{"compound": "ZnGeAsP", "space_group": "P-4, No. 81", "system": "superlattice period 2 + 2", "method": "PBE", "electron effective mass [m_e]": 0.04}